Q: What does PET-MAD-S 1.6 (machine-learned potential) give for AlGaN2 in R3m (1 + 1 superlattice)?
A: The elastic Debye temperature θ_D is 753.8 K.